We ran HSE06 on ordered Mg0.5Hg0.5In2S4 (#216) (biaxially strained by +3% in the (110) plane) and found that its calculated E_g is 1.51 eV.

When ScAlB2N4 (Pm) (-3% uniaxial strain along [001], other dimensions held) is calculated with r2SCAN0, the calculated E_g is 4.36 eV.

We ran BLYP on InSc4B2N7 (#8) (biaxially strained by +0.5% in the (001) plane) and found that its calculated E_g is 1.01 eV.

We ran HSE06@PBE on ordered In0.5Al0.5As (#156) (uniaxial strain ε = +3.6% along [0001]) and found that its calculated E_g is 0.78 eV.

When Co2Si (Fm-3m) (spins alternating (001) planes) is calculated with r2SCAN, the calculated E_g is 0.00 eV. In experiments on Co2Si (Pnma), the band gap is 0 eV (metallic, no gap).

We ran rev-vdW-DF2 on Sn5HfN8 (#216) and found that its calculated E_g is 0.76 eV.

When CdCu (#227) is calculated with PBEsol, the calculated E_g is 0.00 eV.

We ran HSE06@PBE on baddeleyite-type HfO2 (external pressure of 9 GPa) and found that its calculated E_g is 6.27 eV. When HfO2 (monoclinic, P21/c) at ambient pressure is measured, the band gap is 5.7 eV.

When HgSrO2 (#62) is calculated with HSE06, the calculated E_g is 1.58 eV.

We ran PW91 on AlRuTi5C3 (#160) (uniaxial strain ε = +3% along [0001]) and found that its calculated E_g is 0.00 eV.

When ordered Ge1.5Si1.5N4 (#6) (biaxially strained by +1.5% in the (001) plane) is calculated with revPBE, the calculated E_g is 3.20 eV.

When GeBi2P2I2 (#166) (at the lattice parameters of GeBi2As2I2) is calculated with rev-vdW-DF2, the calculated E_g is 0.25 eV.